crystal & space group & system & functional & remark & result \\
\hline
Hg$_{2}$GeTe$_{4}$ & I-4 & +3.38% shear deformation between [001] and [100] & vdW-DF3-opt1 & - & energy relative to the unstrained structure 2.128 meV atom⁻¹; τ$_{shear}$ 0.628 GPa \\
Sn$_{2}$GeSiO$_{8}$ & C2/m & - & PBEsol & - & directionally averaged hole effective mass (harmonic mean) 1.364 m_e; isotropic shear modulus μ (Hill approximation) 116.3 GPa; aggregate Young's modulus Y (VRH) 297.7 GPa; polycrystalline Poisson's ratio ν (Hill average) 0.279; longitudinal wave speed c$_{L}$ in a polycrystal 7.804 km/s \\
Mg$_{3}$La$_{3}$AlGa$_{2}$Si$_{3}$ & C2 & - & rVV10 & - & calculated bandgap 0.0 eV \\
ordered AgGaSe$_{0.5}$S$_{0.5}$Te & C2 & - & HSE06 & - & volume 27 A^3/atom \\
ZrNbMo & I4mm & - & r2SCAN & - & in-plane ρλ product 6.998 10⁻¹⁶ Ω m²; ρ$_{0}$ × λ (∥ c) 12.68 10⁻¹⁶ Ω m² \\
CsY$_{2}$TlSe$_{4}$ & P-6m2 & uniaxial strain ∥ [0001]: +0.5% & r2SCAN & - & lattice parameter along the a axis 4.197 Å; unit-cell parameter c 16.20 Å; crystal density 5.585 g/cm³; nearest-neighbor distance averaged over all atoms 3.033 Å; shortest Tl–X distance (X in the first shell) 3.345 Å; first-shell Tl bond distance (max.) 3.345 Å \\
LuCuIn3 & I4mm & - & PBEsol & - & in-plane ρλ product 19.25 10⁻¹⁶ Ω m²; ρ$_{0}$ × λ (∥ c) 40.83 10⁻¹⁶ Ω m²; polycrystalline Poisson's ratio ν (Hill average) 0.305; longitudinal wave speed c$_{L}$ in a polycrystal 3.585 km/s; polycrystalline transverse sound velocity 1.898 km/s; Θ$_{D}$ (elastic) 226.3 K \\
CaZnHg4Se4Te2 & Cm & at 4 GPa & PBEsol & without LO-TO splitting & highest-frequency Γ mode without LO–TO splitting 250 cm^-1 \\